Calculated properties

IrInO4 (space group I41md), neutral antisite Ir on the In sublattice, periodic cell with 24 atoms by vdW-DF-cx → density of states N(E) averaged over approximately E_F ± 0.4 eV 0.512 states/eV per atom
Zr2PtAu3 (space group P4mm), Mo atom occupying a Zr lattice site (next to 6 Au and 4 Pt), 1 in every 8 substituted by DFT (r2SCAN) → density of states N(E) averaged over approximately E_F ± 0.4 eV 0.415 states/eV per atom, spin polarization near E_F 18.44 %, largest local spin magnetic moment μ_spin 1.178 μB
Ta2W3S9Se (space group R3m), neutral W vacancy (site 2 of 3), 45-atom cell by BEEF-vdW → density of states N(E) averaged over approximately E_F ± 0.4 eV 0.306 states/eV per atom
TiMoS4 (space group P-6m2) by rev-vdW-DF2 → density of states N(E) averaged over approximately E_F ± 0.4 eV 0.277 states/eV per atom
BiP (space group P2/m) by DFT (r2SCAN) → density of states N(E) averaged over approximately E_F ± 0.4 eV 0.146 states/eV per atom
Ni2MnFe (space group P4/mmm) by hybrid DFT (HSE06) → density of states N(E) averaged over approximately E_F ± 0.4 eV 0.449 states/eV per atom, spin polarization near E_F -55.25 %, largest local spin magnetic moment μ_spin 3.726 μB
VPt3 (space group Pm-3m), Mg atom occupying a Pt lattice site, 1 in every 24 substituted by hybrid DFT (HSE06) → density of states N(E) averaged over approximately E_F ± 0.4 eV 0.406 states/eV per atom, spin polarization near E_F 26.80 %, total magnetic moment per cell 12.6 μB, largest local spin magnetic moment μ_spin 1.907 μB
Nb4BSi (space group P4/mcc), W substituting for Nb, 1 in 16 by HISS (remark: doubtful: the cells may differ in a second way, such as a distortion that only some of them made, so their differences needn't come from the stated change) → density of states N(E) averaged over approximately E_F ± 0.4 eV 0.330 states/eV per atom